Computed values

[HSE06] calcium cyanate [R-3, #148]: formation energy = -1.2 eV per atom
[r²SCAN] SnAlLa [Cmcm, #63]: formation energy = -0.6 eV per atom